With HSE06 on r2SCAN geometries, we obtain for an O atom (bonded to 4 In at 2.14 to 2.30 Å) in In2O3 in the amorphous phase (defect-free, melt-quenched sample 3) (remark: such values missed their lab check; a learned potential made the glass) an oxygen-17 quadrupolar coupling C_Q of -2.47 MHz.
With LDA on r2SCAN+rVV10 geometries, we obtain for a free-standing ZrO2 slab (parent phase: tetragonal P42/nmc, orientation: (101), cation layers: 2) (indexed in a 3.6 × 3.6 × 5.2 Å basis, double-sided H2O adsorption, 4 per side per 45 Å² cell) (remark: not checked against measurements) an energy with respect to the bulk monoclinic (P21/c) phase and isolated H2O at 0 K of -418.2 meV per cation and a total energy of the corresponding bulk phase relative to the bulk m-phase (P21/c) of 54.7 meV per cation.
With LAK on r2SCAN geometries, we obtain for an In atom (bonded to 6 O; 3.69 Å from the defect) at interstitial H (charge -1; as a hydroxyl; nearest metals In at 2.4 Å, In at 2.6 Å, Zn at 2.6 Å, In at 2.6 Å and In at 3.3 Å) in amorphous oxide with a metal composition of In:Ga:Zn = 2:1:1 (remark: such values missed their lab check, which had only other elements; a learned potential made the glass; it may ionize in a larger cell; metals trap two of the electrons, and in HSE06 such forms are almost never as stable as charge +1) a ¹¹⁵In C_Q of -312 MHz.
Calculations on the reaction CH3CHCH* → CH2CHCH* + H* on Cu(111) with non-spin-polarized r2SCAN+rVV10//rev-vdW-DF2 in VASP (remark: the same calculation in rev-vdW-DF2 missed its lab check; these minima needn't be the lowest) yield a forward barrier height from the neighboring reactant-side minimum to the saddle point of 0.981 eV and a transition-state energy relative to the local minimum just after it on the reaction path of 0.679 eV.